Within LDA, a (100)-oriented CoNiSi₄ surface (space group P4/nmm) (7.5 Å film) is found to have a surface energy σ of 1.9 J m⁻².

a (101̄0)-oriented PdNi₂ surface (space group P3̄m1) (4.6 Å film) was studied in MACE-MPA-0 (machine-learned potential), where its surface energy σ equals 1.8 J m⁻².

Within r2SCAN+rVV10, the (111) surface of YSn3 (space group Pm-3m) (13.3 Å film) (remark: doubtful: it includes the strain energy of another functional's geometry) is found to have a surface energy σ of 0.6 J m⁻².

a (112̄0)-oriented Sn₂PbSi surface (space group R3m) (4.5 Å film) was studied in PBE+SOC (remark: doubtful: it includes the strain energy of another functional's geometry), where its surface energy σ equals 0.5 J m⁻².

a (110)-oriented InN surface (space group F4̄3m) (8.8 Å film) was studied in revPBE+D3(BJ) (remark: doubtful: it includes the strain energy of another functional's geometry), where its surface energy σ equals 1.8 J m⁻².

a (001)-oriented CoFe surface (space group Imma) (4.0 Å film) was studied in PET-OMat-S (machine-learned potential), where its surface energy σ equals 2.2 J m⁻².

a (100)-oriented marcasite-type RuTe₂ surface (space group Pnnm) (5.3 Å film) was studied in PET-OMAD-S (machine-learned potential), where its surface energy σ equals 1.5 J m⁻².

Within revPBE, the (110) surface of NiSiAs (space group F-43m) (9.9 Å film) (remark: doubtful: it includes the strain energy of another functional's geometry) is found to have a surface energy σ of 0.5 J m⁻².

a (0001)-oriented Te surface (space group P3₁21) (10.0 Å film) was studied in PW91+SOC (remark: doubtful: it includes the strain energy of another functional's geometry), where its surface energy σ equals 0.3 J m⁻².

Within MACE-MPA-0+D3(BJ) (machine-learned potential), a (100)-oriented GaPO₄ surface (space group I4̄) (7.4 Å film) is found to have a surface energy σ of 1.0 J m⁻².

a (112̄0)-oriented ordered In₀.₅Ga₀.₅Sb₀.₅As₀.₅ surface (space group R3m) (6.5 Å film) was studied in LDA (remark: doubtful: it includes the strain energy of another functional's geometry), where its surface energy σ equals 0.7 J m⁻².

Within SevenNet-0 (machine-learned potential), a (001)-oriented rock-salt RbF surface (17.2 Å film) is found to have a surface energy σ of 0.1 J m⁻².

Within revPBE, a (101̄0)-oriented hcp Pd surface (14.1 Å film) (remark: doubtful: it includes the strain energy of another functional's geometry) is found to have a surface energy σ of 1.2 J m⁻². In experiments on Pd (fcc, Fm-3m), the mean surface energy is 2.1 J/m².

Within r2SCAN, a (110)-oriented TiNbRu₂ surface (space group P4/mmm) (4.4 Å film) (remark: doubtful: it includes the strain energy of another functional's geometry) is found to have a surface energy σ of 2.3 J m⁻².

Within SevenNet-l3i5 (machine-learned potential), a (010)-oriented TiIrO₄ surface (space group Cmmm) (9.7 Å film) is found to have a surface energy σ of 0.8 J m⁻².

a (010)-oriented ordered Zr₀.₅Ti₀.₅O₂ surface (space group P2₁/m) (7.7 Å film) was studied in CHGNet 0.3.0 (machine-learned potential), where its surface energy σ equals 0.4 J m⁻².

Within MACE-MPA-0 (machine-learned potential), a (112̄0)-oriented ordered PbS₀.₅Te₀.₅ surface (space group P3m1) (6.5 Å film) is found to have a surface energy σ of 0.3 J m⁻².

Within MACE-MPA-0 (machine-learned potential), the (110) surface of NiAl4 (space group I4/m) (8.6 Å film) is found to have a surface energy σ of 0.5 J m⁻².

Within SevenNet-l3i5 (machine-learned potential), a (100)-oriented ThGe₂ surface (space group Cmmm) (4.0 Å film) is found to have a surface energy σ of 0.9 J m⁻².

a (010)-oriented ordered In₀.₅Ga₀.₅N surface (space group R3̄m) (6.4 Å film) was studied in PBE, where its surface energy σ equals 1.1 J m⁻².

a (112̄0)-oriented Pb₃C₂Ge surface (space group P3m1) (5.9 Å film) was studied in PBEsol, where its surface energy σ equals -0.1 J m⁻².

a (101)-oriented L10 NiCu surface (10.0 Å film) was studied in LDA, where its surface energy σ equals 2.1 J m⁻².

Within PBEsol, a (112̄0)-oriented InVC₂ surface (space group R3m) (5.1 Å film) is found to have a surface energy σ of 1.8 J m⁻².

Within LDA, a (110)-oriented chalcopyrite CuInSe₂ surface (8.2 Å film) (remark: doubtful: it includes the strain energy of another functional's geometry) is found to have a surface energy σ of 0.5 J m⁻².